crystal	space group	case	method	remark	result
ordered Mg1.5Cd0.5SnO4	Imm2	neutral oxygen vacancy (VO) (next to 1 Cd, 1 Mg and 2 Sn), 28 atoms per supercell, pure elements as reference	PBEsol	-	formation energy 3.89 eV
BaFe2H6	P6/mmm	(10-11) surface, 6.2 Å film	HSE06	doubtful	work function 3.15 eV
α-gallium(II) bromide	-	-	HSE06	-	calculated smallest direct gap 4.034 eV
tantalum(II) oxide	Pm-3m	-	vdW-DF3-opt2	-	density of states within about 0.4 eV of the Fermi level 0.329 states/eV per atom
YRhZn4	F-43m	La substituting for Y, 1 in 4	PBEsol	-	substitution energy 0.87 eV
(11-20) Mn3Co3Si2 surface	R3m	5.9 Å thick layer	HSE03	-	net magnetic moment 2.00 μB/atom
(100) SrCaGe surface	P4/nmm	7.3 Å thick layer	TASK	-	ionization energy 2.49 eV
Pd2Au	C2/c	(001) surface, 6.9 Å film	r²SCAN	-	mean distance to the nearest neighbour 2.779 Å; distance between the film's outermost nuclei 4.769 Å; shortest distance between two atoms 2.771 Å